Simulation summary

We ran the Bethe-Salpeter equation (on r²SCAN's bands) on HfTiMoO7 in Cmcm (gap: G0W0) and found that its S_1 exciton binding energy (BSE) is 0.154 eV, its energy of the first non-dark singlet exciton relative to the lowest singlet is 154 meV and its ΔE_ST is 0.100 meV.
When NaSbO2 in Pca21 (gap: G0W0) is calculated with the Bethe-Salpeter equation (on r²SCAN's bands), the S_1 exciton binding energy (BSE) is 0.828 eV, the splitting between the lowest singlet and the lowest bright exciton is 0.000 meV, the energy of the first non-dark singlet exciton relative to the lowest singlet is 0.000 meV, the total oscillator strength of the lowest bright exciton is 2.34 per nm³, the lowest bright exciton oscillator strength for optimally polarised light is 7.0 per nm³ and the ΔE_ST is 467.7 meV.
When PbHfCl6 in C2/c is calculated with the Bethe-Salpeter equation (on r²SCAN's bands), the S_1 exciton binding energy (BSE) is 0.864 eV, the ΔE_ST is 103.5 meV, the lowest bright exciton oscillator strength for optimally polarised light is 2.8 per nm³, the total oscillator strength of the lowest bright exciton is 0.94 per nm³, the energy of the first non-dark singlet exciton relative to the lowest singlet is 194 meV and the splitting between the lowest singlet and the lowest bright exciton is 195 meV.
We ran the Bethe-Salpeter equation (on r²SCAN's bands) on CsScP2Se6 in P312 (gap: G0W0) and found that its S_1 exciton binding energy (BSE) is 0.688 eV, its splitting between the lowest singlet and the lowest bright exciton is 96 meV, its energy of the first non-dark singlet exciton relative to the lowest singlet is 96 meV, its total oscillator strength of the lowest bright exciton is 1.22 per nm³, its lowest bright exciton oscillator strength for optimally polarised light is 1.8 per nm³ and its ΔE_ST is 154.5 meV.
We ran the Bethe-Salpeter equation (on r²SCAN's bands) on ZrTi3O8 in I-42d (gap: G0W0) and found that its S_1 exciton binding energy (BSE) is 0.505 eV, its splitting between the lowest singlet and the lowest bright exciton is 367 meV, its total oscillator strength of the lowest bright exciton is 2.52 per nm³, its lowest bright exciton oscillator strength for optimally polarised light is 3.8 per nm³ and its ΔE_ST is 22.6 meV.
We ran the Bethe-Salpeter equation (on r²SCAN's bands) on Rb2Li2Mg3H3F7 in Immm and found that its S_1 exciton binding energy (BSE) is 1.601 eV, its ΔE_ST is 1161.6 meV, its lowest bright exciton oscillator strength for optimally polarised light is 16.7 per nm³, its total oscillator strength of the lowest bright exciton is 5.55 per nm³, its energy of the first non-dark singlet exciton relative to the lowest singlet is 0.000 meV and its splitting between the lowest singlet and the lowest bright exciton is 0.000 meV.
We ran the Bethe-Salpeter equation (on r²SCAN's bands) on C10H17 in P-1 and found that its S_1 exciton binding energy (BSE) is 0.945 eV, its total oscillator strength of the lowest bright exciton is 4.39 per nm³, its lowest bright exciton oscillator strength for optimally polarised light is 13.2 per nm³ and its ΔE_ST is 2143.6 meV.
We ran the Bethe-Salpeter equation (on r²SCAN's bands) on In3Sn(PF6)3Cl2 in P1 (gap: G0W0) and found that its S_1 exciton binding energy (BSE) is 1.355 eV, its splitting between the lowest singlet and the lowest bright exciton is 0.000 meV, its energy of the first non-dark singlet exciton relative to the lowest singlet is 0.000 meV, its total oscillator strength of the lowest bright exciton is 0.80 per nm³, its lowest bright exciton oscillator strength for optimally polarised light is 2.4 per nm³ and its ΔE_ST is 1014.3 meV.